Computed values

| compound | space group | system | theory | remark | electron affinity [eV] | experimental value |
|---|---|---|---|---|---|---|
| (100)-oriented monoclinic InGa2P3 surface | C2/m | 6.0 Å film | r2SCAN+D3(BJ) | - | 3.99 | - |
| InGa4As4Sb | Imm2 | (100) surface, 8.3 Å film | HSE12 | - | 3.64 | - |
| WMoSeTe3 | - | two-dimensional crystal | DFT (r2SCAN) | doubtful | 4.02 | - |
| trigonal ordered InTe0.5Se0.5 | P-3m1 | two-dimensional crystal, 2 layers | r2SCAN+rVV10 | - | 4.50 | - |
| In2Ga3P4As | Cm | (010) surface, 8.0 Å film | DFT (r2SCAN) | - | 3.93 | - |
| La2SnO5 | Pbam | (100) surface, 9.8 Å film | hybrid DFT (HSE06) | - | 3.01 | - |
| (11-20)-oriented rhombohedral Rb2K2CdP2 surface | R-3m | 14.5 Å film | hybrid DFT (HSE06) | - | 2.03 | - |
| HfSn2Se6 | P-31m | sheet, 3 layers | r2SCAN+D3(BJ) | - | 5.75 | - |
| TaAsO5 | - | (100) surface slab, about 10 Å thick (on the ordered crystal's own axes), with Se for the outermost O | hybrid DFT (HSE06) | - | 4.31 | - |
| (001)-oriented monoclinic Ga4SiO8 surface | C2/m | 7.5 Å film | BEEF-vdW | - | 5.78 | - |
| (100)-oriented tetragonal Cs2ReFBr5 surface | I4mm | 11.2 Å film | HISS | not the ground state | 3.80 | - |
| NaLaTiO4 | P4/nmm | (100) surface, 9.4 Å film | DFT (r2SCAN) | - | 2.03 | - |
| (010)-oriented monoclinic HgZn4S3Te2 surface | Cm | 8.1 Å film | hybrid DFT (HSE06) | - | 3.52 | - |
| Li3YAs2 | P-3m1 | (10-10) surface, 10.9 Å film | vdW-DF3-opt2 | - | 3.86 | - |
| (001)-oriented monoclinic HfSnO4 surface | P2/c | 10.5 Å film | r2SCAN+D3(BJ) | - | 4.03 | - |
| K2CuO2 | - | (110) surface slab, about 11 Å thick (on the ordered crystal's own axes), with Co for the outermost Cu | hybrid DFT (HSE06) | doubtful | 2.97 | - |
| (010)-oriented monoclinic Li3AlGa2O6 surface | Cm | 9.2 Å film | DFT-PBEsol | - | 4.10 | - |
| (11-20)-oriented hexagonal NaBC surface | P6_3/mmc | 4.2 Å film | optB88-vdW | - | 2.42 | - |
| trigonal germanium monotelluride | P3m1 | two-dimensional crystal, 3 layers | optB86b-vdW | doubtful | 4.62 | GeTe (R3m): electron affinity 4.2 eV (2e+20 carriers per cm³, from Al-Al2O3-GeTe junction, tunnelling) |
| rhombohedral ordered Sn0.5Ge0.5Te | R3m | two-dimensional crystal, 1 layer | DFT (LDA) | doubtful | 4.66 | - |
| (010)-oriented monoclinic Li2PbGeS3Se surface | Cm | 9.2 Å film | HSE03 | - | 2.93 | - |
| CdZnS2 | Pmn21 | (100) surface, 7.9 Å film | DFT-PBEsol | - | 3.96 | - |
| (001)-oriented monoclinic ordered Hf0.5Ti0.5S2 surface | P2_1 | 12.2 Å film | DFT-PBEsol | - | 4.73 | - |
| W2MoS4Te2 | - | neutral Te-on-S antisite (site 4 of 4) in a sheet, 27-atom cell | DFT (LDA) | doubtful | 3.62 | - |